DFT results

Task: estimate the DFT (r2SCAN) result for ScGe in P21/m.
Answer: atomic volume 19 Å^3/atom

Task: estimate the DFT (PBEsol) result for orthorhombic BiAg4In2Sb in Amm2.
Answer: atomic volume 22 Å^3/atom